With r²SCAN, we obtain for Rh<sub>4</sub>SiZn<sub>3</sub> in I4/mmm a nearest-neighbour Rh–Si distance of 2.53 Å and a nearest-neighbour Rh–Zn distance of 2.53 Å.
Calculations on B<sub>2</sub>GaMo<sub>2</sub>Ru<sub>5</sub> in P4/mbm with r²SCAN yield a nearest-neighbour Ru–B distance of 2.13 Å, a nearest-neighbour Ru–Ga distance of 2.55 Å and a nearest-neighbour Mo–B distance of 2.58 Å.
Calculations on La<sub>2</sub>Y<sub>7</sub> in P-31m with r²SCAN yield a nearest-neighbour Y–Y distance of 3.61 Å, a nearest-neighbour La–La distance of 3.66 Å and a nearest-neighbour La–Y distance of 3.66 Å.
Calculations on Ba5La in Cm with r²SCAN yield a nearest-neighbour Ba–La distance of 4.15 Å and a nearest-neighbour Ba–Ba distance of 4.25 Å.
With r²SCAN, we obtain for Rh2TaAl in I4/mmm a nearest-neighbour Rh–Al distance of 2.71 Å and a nearest-neighbour Rh–Ta distance of 2.71 Å.
With r²SCAN, we obtain for Al<sub>2</sub>MnMo in P4mm a nearest-neighbour Mn–Al distance of 2.51 Å, a nearest-neighbour Mo–Mn distance of 2.56 Å and a nearest-neighbour Mo–Al distance of 2.66 Å.
With r²SCAN, we obtain for Zr5TiPd4 in P4/mmm a nearest-neighbour Zr–Pd distance of 2.83 Å and a nearest-neighbour Zr–Ti distance of 2.98 Å.
Calculations on Ge<sub>8</sub>Ni<sub>13</sub>Zn in P3<sub>1</sub>21 with r²SCAN yield a nearest-neighbour Ni–Ge distance of 2.31 Å and a nearest-neighbour Ni–Zn distance of 2.50 Å.
Calculations on CuI<sub>6</sub>Ru in C2/m with r2SCAN+U+rVV10 yield a nearest-neighbour Ru–I distance of 2.69 Å and a nearest-neighbour Cu–I distance of 2.72 Å.
With r²SCAN, we obtain for Ag<sub>4</sub>Ga<sub>3</sub>Mg<sub>4</sub> in C2/m a nearest-neighbour Ag–Ga distance of 2.62 Å and a nearest-neighbour Mg–Ag distance of 2.76 Å.
Calculations on CaIn<sub>4</sub>LaPd<sub>2</sub> in Amm2 with r²SCAN yield a nearest-neighbour Pd–In distance of 2.76 Å, a nearest-neighbour Ca–Pd distance of 2.96 Å and a nearest-neighbour La–Pd distance of 2.96 Å.
Calculations on Ca3Co2O7 in Cmc21 with r2SCAN+U yield a nearest-neighbour Co–O distance of 1.86 Å and a nearest-neighbour Ca–O distance of 2.24 Å.
Calculations on Au<sub>3</sub>Rh<sub>2</sub>Ti<sub>3</sub> in P-62m with r²SCAN yield a nearest-neighbour Ti–Rh distance of 2.60 Å and a nearest-neighbour Rh–Au distance of 2.79 Å.
Calculations on CaPPd in I4<sub>1</sub>md with r²SCAN yield a nearest-neighbour Pd–P distance of 2.36 Å and a nearest-neighbour Ca–P distance of 3.10 Å.
With r²SCAN, we obtain for CHfTi in P3m1 a nearest-neighbour Ti–C distance of 2.14 Å and a nearest-neighbour Hf–C distance of 2.26 Å.
Calculations on Ag<sub>5</sub>Al<sub>3</sub>Mg<sub>2</sub> in C2/m with r²SCAN yield a nearest-neighbour Ag–Al distance of 2.64 Å and a nearest-neighbour Mg–Ag distance of 2.75 Å.